First-principles data

[rev-vdW-DF2] S adatom on the Al-terminated Al₃Ta(110) surface, S at 1.4 at./nm², strongest binding site: largest host-lattice atomic displacement u_max = 0.19 Å, energy penalty for host lattice deformation = 0.25 eV
[rev-vdW-DF2] the transition state for diffusion of O into the Ir(100) surface, 1.7 O atoms/nm², between its most stable site on the surface and that up to 2.15 Å deep (remark: the real surface reconstructs, unlike this one): largest host-lattice atomic displacement u_max = 0.79 Å, energy penalty for host lattice deformation = 2.72 eV
[rev-vdW-DF2] transition state for diffusion of C into the Si-terminated MnP-type RhSi(011) surface, axes b < a < c, 1.3 C atoms/nm², between its most stable site up to 2.15 Å deep and that 2.15 to 4.3 Å deep: largest host-lattice atomic displacement u_max = 0.27 Å, energy penalty for host lattice deformation = 0.58 eV
[rev-vdW-DF2] F at a subsurface interstitial site of Al-terminated Al₃Ti(110), weakest-bound F at 5.7 atoms/nm² (4/cell), most stable site at 2.15–5 Å depth, others still adsorbed: maximum displacement of a substrate atom due to all F atoms in the supercell = 1.35 Å, host deformation energy E_def (per cell, all F atoms combined) = 2.05 eV